Simulation summary

* VO$_2$ (100) (I4/m), film 10.0 angstroms in thickness: PBEsol density of states within about 0.2 eV of the Fermi level 0.405 states/eV per atom, spin polarisation near the Fermi level 96.11 %, largest spin moment on one atom 0.997 μB
* GaAgSTe (Cc), Ge-for-Ga substitution (GeGa), substitution level 1/8: r2SCAN substitution energy 1.86 eV
* diamond-cubic Ge (Fd-3m), S substitutional (SGe), substitution level 1/54: MACE-MPA-0 (machine-learned potential) substitution energy 0.55 eV
* AlY$_4$Se$_2$ (010) (Cmcm), film 13.2 angstroms in thickness: HISS density of states within about 0.2 eV of the Fermi level 0.643 states/eV per atom
* Pt$_2$Co (110) (I4$_1$/amd), film 4.0 angstroms in thickness: PBEsol density of states within about 0.2 eV of the Fermi level 1.300 states/eV per atom, spin polarisation near the Fermi level -51.57 %, largest spin moment on one atom 2.126 μB
* AgCo$_4$Hf (F-43m), Ni-for-Co substitution (NiCo), substitution level 1/16: PET-OMat-S (machine-learned potential) substitution energy -0.26 eV
* MoHf$_2$Ti$_2$C$_5$ (R-3m): HISS density of states within about 0.4 eV of the Fermi level 0.154 states/eV per atom
* NbRh2Al3 (P4/mmm): PBEsol+DMFT calculated band gap 0.00 eV